Computed values

According to PBEsol, AgPbF$_{6}$ (space group P$\bar{1}$, No. 2) has a mean atomic volume of 16 A^3/atom.

At the LDA level, Zr3HfO8 (space group P4/mmm) (at 3 GPa) shows a mean atomic volume of 10 A^3/atom.

According to optB86b-vdW, HfTi3Si2Ge2 (space group Pm) has a mean atomic volume of 16 A^3/atom.

At the SevenNet-l3i5+D3(BJ) (machine-learned potential) level, GaAlN$_{2}$ (space group P3m1, No. 156) ([0001] axis strained uniaxially by +1%) shows a mean atomic volume of 11 A^3/atom.